At the r2SCAN+U+rVV10 level, SnVO2 (P21/c) shows a density of 5.58 g/cm³, an energy above competing phases of 53 meV/atom and a states at Fermi level of 0.11 per eV per atom.

According to r²SCAN, Sr3Tm2Si5 (Immm) has a formation energy of -0.54 eV/atom.